Simulation summary

At the PET-MAD-S 1.6 (machine-learned potential) level, Al$_{2}$In (#164) shows a formation energy of 0.15 eV/atom.

At the r2SCAN-L level, MnCr$_{3}$Se$_{8}$ (#166) (-4.5% biaxial strain in (0001), no Poisson relaxation) shows a magnetic moment of 0.81 μB/atom.

According to BEEF-vdW, Y$_{2}$LaCaTe$_{4}$ (#10) has a density of states within about 0.2 eV of the Fermi level of 0.602 states/eV per atom.

According to revTPSS, Zn$_{3}$Au$_{2}$Ni$_{3}$ (#115) (-0.75% [001] uniaxial strain) has a volume of 12.8 Å³/atom.

At the Hartree-Fock level, Cd3MnTe4 (R3m) (spins ferromagnetic) shows a magnetic moment of 0.62 μB/atom.

According to GFN1-xTB (tight binding), Ru$_{7}$Ni (#187) has a volume of 13.9 Å³/atom.

At the LDA level, ordered Hf$_{1.5}$Zr$_{0.5}$CTe (#156) shows a density of states within about 0.2 eV of the Fermi level of 0.234 states/eV per atom.

According to r2SCAN, gamma-Ge$_{3}$N$_{4}$ (#227) has an electron effective mass of 0.39 m_e.

At the WC level, Fe$_{2}$YC$_{2}$ (#139) (constrained to the LaFe$_{2}$C$_{2}$ lattice) shows a theoretical band gap of 0.00 eV.

At the PBEsol level, K3VTe4 (I-43m) shows a hole mass (harmonic mean over directions) of 0.525 m_e, an elastic constant C11 of 28.61 GPa, an elastic constant C12 of 6.76 GPa and an elastic constant C44 of -2.17 GPa.

According to DD-PBE0, SnMnNa2S4 (I-4) (at the lattice parameters of Na2MnSnSe4) (remark: doubtful: the result may have an error that comes from the set-up or the analysis) has an onset of strong absorption (10 per μm) of 2.992 eV.

According to PBEsol, C3H9Br2IS (C2/c) (at 2 GPa) has a lowest optical phonon at the zone centre (negative if imaginary) of 17.09 cm⁻¹.